Calculated properties

1. OH-terminated amorphous HfO2 (6.7 OH nm⁻²), trimethylindium adsorbed on a full inhibitor layer of (dimethylamino)trimethylsilane (bound by SiMe3(NMe2) + H* → SiC3H9* + C2H7N; 2.5 per nm²), less one molecule per cell,, 1.19 nm² supercell: ωB97M-V//r²SCAN+rVV10 (remark: not checked against measurements; one patch of a glass that a learned potential made) adsorption energy for molecular (undissociated) adsorption, negative if favourable -1.32 eV
2. bare TiN(100) surface, reaction C7H5O2* → C7H5O* + O* at a full inhibitor layer of benzoic acid (bound by PhCOOH → C7H5O2* + ½ H2; 5.6 per nm²), 1.78 nm² supercell: transition-state theory on optB88-vdW//r²SCAN+rVV10 (remark: r2SCAN+rVV10 missed its lab check on layers' densities and losses; the products may lie far above their lowest places; with estimated vibrations) log10 k_r (reverse reaction, k_r in s⁻¹) at 250 °C 9.6